When a parallel bilayer of WGe2N4 with its upper layer shifted 1/6 of the cell's long diagonal from AbBcBbA AbBcBbA stacking (sites lettered from the bottom, anions in capitals, AbBcBbA BcCaCcB is at 1/3) is calculated with r²SCAN+rVV10 (remark: not checked against measurements), the relative stacking energy (reference: AbBcBbA BcCaCcB) is 50.90 meV per unit cell, the vertical separation between the closest atomic planes of neighboring layers is 3.143 Å and the electrostatic potential difference (vacuum above minus vacuum below) is 24.6 mV.
When a bilayer of WSiGeN4 (N-Si-N-W-N-Ge-N from the bottom) on MoSi2N4 in AbBcBbA AbBcBbA stacking (sites lettered from the bottom, anions in capitals, strained to a common lattice) is calculated with LDA (remark: not checked against measurements), the relative stacking energy (reference: AbBcBbA BcCaCcB) is 44.29 meV per unit cell, the vertical separation between the closest atomic planes of neighboring layers is 3.643 Å and the electrostatic potential difference (vacuum above minus vacuum below) is -542.5 mV.